Crystal & Theory & Result & measured \\
\hline
P63mc ZnO(11-20) on Fd-3m Si(100) & r2SCAN+rVV10 with HSE06 band edges & Ev(film) - Ev(substrate) -2.11 eV; Ec(film) - Ec(substrate) -0.71 eV & the interface of ZnO with Si: valence band offset 3.37 eV (Si's edge is the higher, film, B-doped hydrogenated microcrystalline Si on Al-doped ZnO, corrected for band bending, hard X-ray photoelectron spectroscopy) \\
Zn0.8125Mg0.1875S0.0625Se0.9375/GeSn (Sn fraction 0.0625) on a (110) GaAs substrate & HSE06+SOC & Ev(first layer) - Ev(second layer) -1.857 eV; calculated band gap of the first layer 2.538 eV; calculated band gap of the second layer 0.483 eV & - \\